Calculated properties

ordered Hf0.25Zr0.75Se2 (I-42m); PBEsol (remark: doubtful: it includes the strain energy of another functional's geometry); formation energy per atom -1.14 eV per atom